Calculated properties

Task: estimate the r2SCAN+SOC result for Ca_Sn in SnTi3 (Pm-3m) (1/8 substitution).
Answer: mean density of states in a window of roughly ±0.4 eV centred on E_F 1.287 states/eV per atom

Q: What does HSE06 give for Ni_Pd in BaCa3Pd (Pm-3m) (1/8 substitution)?
A: The mean density of states in a window of roughly ±0.4 eV centred on E_F is 0.748 states/eV per atom.